At the DFT (PBEsol) level, YbZnPb (P63mc) (remark: doubtful) shows a density of states N(E) averaged over approximately EF ± 0.2 eV of 1.421 states/eV per atom.